Computed values

rhombohedral GaCu2Ba(0001) surface (R-3m) by r2SCAN+rVV10 => surface formation energy 0.91 J/m2
cubic Ga3Li2SbO8(211) surface (P4332) by DFT-r2SCAN => surface formation energy 1.41 J/m2